Calculated properties

## Fe5Ga2Si (C2/m), (10-2) slab
r²SCAN results
workfunction: 4.5 eV

## tetragonal pentamolybdenum trisilicide (I4/mcm), (101) slab
r²SCAN results
workfunction: 4.4 eV

## Sc2Ti3Si4 (Pnma), (010) surface
r²SCAN results
workfunction: 4.9 eV

## Nd5Pd2Bi (I4/mcm), (001) slab
r²SCAN results
workfunction: 3.5 eV

## LaIr2As2 (P4/nmm), (100) slab
r²SCAN+rVV10 results
workfunction: 4.0 eV

## Cu2Te2Se (P-1), (1-11) surface
r²SCAN results
workfunction: 4.9 eV

## SrNiAl2 (Cmcm), (041) surface, no spin
r²SCAN results
workfunction: 3.4 eV

## HfVTc (Imma), (100) slab
r²SCAN results
workfunction: 3.9 eV

## ordered Hf0.5Zr0.5Zn (Fm-3m), (311) slab
r²SCAN results
workfunction: 3.6 eV

## kappa-Co3AlC (Pm-3m), (111) surface
r²SCAN results
workfunction: 5.0 eV

## SrRhSi2 (P21/m), (001) slab
r²SCAN results
workfunction: 3.2 eV

## BaGdO2 (R-3m), (01-12) slab
r²SCAN results
workfunction: 2.7 eV

## Y2InSe (P63/mmc), (10-11) slab
r²SCAN+rVV10 results
workfunction: 3.4 eV

## NiAs-type titanium monoarsenide, (20-21) slab
r²SCAN results
workfunction: 3.9 eV

## SrPdAs (P63/mmc), (0001) slab
r²SCAN results
workfunction: 1.5 eV

## LaMg6Zn2 (P4/mmm), (112) surface
r²SCAN results
workfunction: 3.7 eV

## RhAuBe2 (Fm-3m), (110) slab
r²SCAN results
workfunction: 5.3 eV

## β-molybdenum monoboride (Cmcm), (010) slab
r²SCAN results
workfunction: 4.6 eV

## Sr2Cu3Sn5 (Ibam), (211) surface
r²SCAN results
workfunction: 3.8 eV

## ScTiO (P4/nmm), (001) slab
r²SCAN+rVV10 results
workfunction: 1.6 eV

## Fe7Al (I4/mmm), (100) slab
r²SCAN results
workfunction: 4.8 eV

## CaLaGe3 (Cmcm), (150) surface
r²SCAN results
workfunction: 3.0 eV

## MoPt2-type WPt2, (001) slab
r²SCAN results
workfunction: 5.5 eV

## ZrCuSi (Pnma), (201) slab
r²SCAN results
workfunction: 3.9 eV

## MgRu5Ga6 (Immm), (100) slab
r²SCAN results
workfunction: 4.6 eV

## La2Pt3Ge (R-3m), (0001) surface
r²SCAN results
workfunction: 2.3 eV

## VGe2 (vanadium digermanide) (P6222), (11-20) slab
PBEsol results
workfunction: 4.3 eV

## HfZr2N2 (C2/m), (101) slab
r²SCAN results
workfunction: 2.9 eV

## MgCu2-type lanthanum dialuminide, (100) slab
r²SCAN results
workfunction: 3.1 eV

## Sr2Ag2Al (Immm), (100) slab
r²SCAN results
workfunction: 2.2 eV

## Mo2O3 (dimolybdenum trioxide) (R-3c), (01-12) slab
r²SCAN results
workfunction: 3.9 eV

## Fe3Al2Ge (P-3m1), (10-12) slab
r²SCAN results
workfunction: 4.4 eV